Q: What does r²SCAN give for the (10-10) surface of TiNbRu4Al2 [R-3m] (3.7 Å film)?
A: The density of states within about 0.2 eV of the Fermi level is 0.809 states/eV per atom.

Q: What does GGA-PBEsol give for the (110) surface of Ni2AuBi [Fm-3m] (4.4 Å film)?
A: The density of states within about 0.2 eV of the Fermi level is 1.190 states/eV per atom.

Task: estimate the GGA-PBE result for a (10-10) film of NNb (around 8 angstroms thick, outermost niobium swapped out for tantalum).
Answer: density of states within about 0.2 eV of the Fermi level 0.474 states/eV per atom

Task: estimate the RPBE result for HfTiSi4 [Amm2].
Answer: density of states within about 0.2 eV of the Fermi level 0.238 states/eV per atom

Task: estimate the GGA-PBEsol result for RuNiSi4 [P4/mmm].
Answer: density of states within about 0.2 eV of the Fermi level 0.356 states/eV per atom

Task: estimate the GGA-PBE result for Ca₂GaSn (010) [Amm2] (9.1 Å thick).
Answer: density of states within about 0.2 eV of the Fermi level 0.456 states/eV per atom

Task: estimate the DFT-LDA result for a sheet of 1T-S₂Ta [P3̄m1] (2 monolayers).
Answer: density of states within about 0.2 eV of the Fermi level 0.493 states/eV per atom

Q: What does r²SCAN give for Ni₂S₂Tl (101) [I4/mmm] (3.6 Å thick)?
A: The density of states within about 0.2 eV of the Fermi level is 0.612 states/eV per atom.